Simulation summary

Formula & System & Method & Remark & Result \\
\hline
Si-I & C$_{Si}$–Zn$_{Si}$ complex, charge -1, Cs but nearly C3v symmetry, local vibrational mode: the highest of 3 & HSE06 at r2SCAN's lattice & - & harmonic vibrational frequency (64-site supercell, single k-point) 659 cm⁻¹ \\
bare α-quartz SiO2(0001), closed by siloxane bridges & band of the Hf-O stretch of O bonded to Hf and Si (mixed with the Si-O stretch of O bonded to Hf and Si; one mode per cell) at the reacting site after the step Hf(NEtMe)4 → Hf(NEtMe)3* + NEtMe*, cell covering 1.4 square nanometres & r2SCAN+rVV10 & such values missed their lab check in r2SCAN+rVV10; the product may have lower forms & ω$_{harm}$ 924 cm⁻¹; harmonic freq. (deuterated, H → D) 925 cm⁻¹ \\